Simulation summary

At the PBE level, Al1 Ga1 In2 Sb4 in P-4m2 (remark: without LO-TO splitting) shows a maximum zone-center phonon frequency (no LO-TO splitting) of 300 1/cm.